Simulation summary

With r2SCAN, we obtain for an O atom (bonded to 1 In, 2 Ga and 1 Zn; to 2 Ga and 1 Zn without the defect; 2.77 Å from the defect) at an O vacancy (charge +2; the missing O was bonded to 2 In and 1 Zn; nearest metals In at 2.0 Å, In at 2.1 Å, Zn at 2.3 Å, Ga at 3.1 Å and Zn at 3.2 Å) in amorphous InGaZnO4 of low density (5.24 g/cm³) (remark: such values missed their lab check; a learned potential made the glass; includes a lasting rearrangement of the glass; the sign means little, as η is near 1) a C_Q(¹⁷O) of -2.32 MHz and an asymmetry parameter η of the electric field gradient tensor of 0.92.